Simulation summary

DFT-r2SCAN gives cubic ScNbFe2 intermetallic in Fm-3m a theoretical energy band gap of 0.00 eV.